Computed values

GW (G₀W₀@PBEsol) gives ZrSSe (space group P3m1, no. 156) a calculated band gap of 1.1 eV. Measurements on ZrSSe (P-3m1) find a band gap of 1.46 eV (single crystal, n-type, approximate).
HSE06@PBE gives BeCdNCl (space group P3m1) a calculated band gap of 1.5 eV.
HSE06@PBE gives In2AlAs3 (space group Cc, no. 9) a calculated band gap of 1.1 eV.
PBEsol predicts that PdAuAg6 (space group P4/mmm, no. 123) (-2.4% biaxial strain in the (001) plane, other dimensions held) has a calculated band gap of 0.0 eV.
PBE0@PBE predicts that RbAsF6 (space group R-3) has a calculated band gap of 9.0 eV.
LDA+U gives magnesium monoxide (MgO) (space group P4/mmm, no. 123) a calculated band gap of 1.8 eV. In the lab, MgO (magnesia, Fm-3m) shows a band gap of 7.8 eV.
TPSS predicts that Sr2TiTaO6 (space group P4/mmm, no. 123) has a calculated band gap of 0.0 eV.
SCAN gives γ-Zn3P2O8 (space group P21/c) a calculated band gap of 4.2 eV.
TPSS gives MgHgS2 (space group P-4m2) a calculated band gap of 1.2 eV.
HSE06 predicts that Cd5S2SeTe2 (space group R3m, no. 160) has a calculated band gap of 0.9 eV.
PBEsol predicts that GdPd3 (space group Pm-3m, no. 221) (+0.8% biaxial strain in the (110) plane) has a calculated band gap of 0.0 eV.
HSE06 gives InAl2P3 (space group P3m1) (on the lattice of InAl2As3) a calculated band gap of 2.1 eV.
r2SCAN gives Li2TaNbO6 (space group R3, no. 146) a calculated band gap of 4.1 eV.
GW (G₀W₀@PBE) gives WMoTe4 (space group P-6m2) a calculated band gap of 1.0 eV.
r2SCAN predicts that AlGa2PAs2 (space group Imm2, no. 44) has a calculated band gap of 1.7 eV.
HSEsol predicts that rhombohedral BiAlO3 (space group R3c, no. 161) has a calculated band gap of 4.1 eV.